Formula & System & Functional & Remark & Vbi at D = 0 (top electron barrier minus bottom) [V] \\
\hline
metal-ferroelectric-metal stack of (111)-oriented Pca2_1 Hf0.5Zr0.5O2 and Rh(111) electrodes at zero bias & 6 cation planes thick, ordered alloy, fcc Rh strained to fit the film, abrupt single-domain model, polarization counted from cubic fluorite, with 1/2 O removed and 1/2 F added for each outermost cation at its top interface & PBEsol on r2SCAN+rVV10 geometries & not checked against measurements; such voltages were far off in lab checks, mostly with the wrong sign & -0.20 \\
FE Hf0.5Zr0.5O2(001) (Pca2_1) between Si-terminated CoSi2(001) plates with no voltage across them & 8 cation planes thick, ordered alloy, fluorite-type CoSi2 strained to fit the film, abrupt single-domain model, polarization counted from cubic fluorite, with 1/2 N added for each outermost cation at its top interface & TASK on r2SCAN+rVV10 geometries & not checked against measurements; the electrode is strained by up to 5.1%; such voltages were far off in lab checks, mostly with the wrong sign & -0.47 \\
shorted capacitor of wurtzite Al0.67Sc0.33N (0001) on Pt(111) and under W-ended WN(0001) & 8 cation planes thick, ordered alloy with zigzag chains of the rarer cation, fcc Pt and NiAs-type WN strained to fit the film, abrupt single-domain model & RPBE on r2SCAN+rVV10 geometries & not checked against measurements; such voltages were far off in lab checks, mostly with the wrong sign & -0.79 \\
polar Pca2_1 HfO2(111) slab between the (0001) faces of two ruthenium electrodes shorted together & 6 cation planes thick, hcp Ru strained to fit the film, abrupt single-domain model, polarization counted from cubic fluorite, with 1 O added for each outermost cation at its top interface & TASK on r2SCAN+rVV10 geometries & not checked against measurements; such voltages were far off in lab checks, mostly with the wrong sign & 0.88 \\
shorted capacitor of wurtzite AlN (0001) on Pt(111) and under Ti-ended TiN(111) & 8 cation planes thick, fcc Pt and rock-salt TiN strained to fit the film, abrupt single-domain model & PBEsol on r2SCAN+rVV10 geometries & not checked against measurements; an electrode reconstructed; such voltages were far off in lab checks, mostly with the wrong sign & -0.97 \\
polar Pca2_1 Hf0.5Zr0.5O2(111) slab between the (0001) faces of two ruthenium electrodes shorted together & 6 cation planes thick, ordered alloy, hcp Ru strained to fit the film, abrupt single-domain model, polarization counted from cubic fluorite, with W in place of the metal of the electrode's first plane at its top interface & RPBE on r2SCAN+rVV10 geometries & not checked against measurements; such voltages were far off in lab checks, mostly with the wrong sign & -0.45 \\
(001)-oriented polar orthorhombic Hf0.5Zr0.5O2 (space group Pca2_1) between short-circuited oxygen-terminated IrO2(100) electrodes & 8 cation planes thick, ordered alloy, rutile IrO2 strained to fit the film, abrupt single-domain model, polarization counted from cubic fluorite, with 1/2 O added and 1/2 H added for each outermost cation at its top interface & PBEsol on r2SCAN+rVV10 geometries & not checked against measurements; sensitive to spin; such voltages were far off in lab checks, mostly with the wrong sign & 1.42 \\
shorted MIM capacitor with a wurtzite Al0.67Sc0.33N(0001) dielectric and Mo(110) electrodes & 8 cation planes thick, ordered alloy with zigzag chains of the rarer cation, bcc Mo strained to fit the film, abrupt single-domain model, with Pt in place of the metal of the electrode's first plane at its top interface & RPBE on r2SCAN+rVV10 geometries & not checked against measurements; an electrode reconstructed; such voltages were far off in lab checks, mostly with the wrong sign & 0.51 \\
a shorted capacitor of polar (Pca21) Hf0.5Zr0.5O2 (001) between N-ended TiN(111) electrodes & 8 cation planes thick, ordered alloy, rock-salt TiN strained to fit the film, abrupt single-domain model, polarization counted from cubic fluorite, with 1/2 O removed for each outermost cation at its top interface & PBEsol on r2SCAN+rVV10 geometries & not checked against measurements; an electrode reconstructed; such voltages were far off in lab checks, mostly with the wrong sign & -0.66 \\
RuAl(110)/FE-Hf0.5Zr0.5O2(001) (Pca2_1)/RuAl(110) junction at zero bias (short circuit) & 8 cation planes thick, ordered alloy, CsCl-type RuAl strained to fit the film, abrupt single-domain model, polarization counted from cubic fluorite, with 1/2 N added for each outermost cation at its top interface & RPBE on r2SCAN+rVV10 geometries & not checked against measurements; such voltages were far off in lab checks, mostly with the wrong sign & -0.07 \\
Ru(0001)/w-AlN(0001)/Ru(0001) junction in short circuit & 8 cation planes thick, hcp Ru strained to fit the film, abrupt single-domain model, with 1/3 H added for each outermost cation at its top interface & PBEsol on r2SCAN+rVV10 geometries & not checked against measurements; sensitive to the k-mesh; such voltages were far off in lab checks, mostly with the wrong sign & -0.01 \\
a shorted capacitor of polar (Pca21) Hf0.5Zr0.5O2 (001) between Ta-ended TaN(111) electrodes & 8 cation planes thick, ordered alloy, rock-salt TaN strained to fit the film, abrupt single-domain model, polarization counted from cubic fluorite, with 1/2 O removed and 1/2 F added for each outermost cation at its top interface & LDA on r2SCAN+rVV10 geometries & not checked against measurements; an electrode reconstructed; such voltages were far off in lab checks, mostly with the wrong sign & 0.05 \\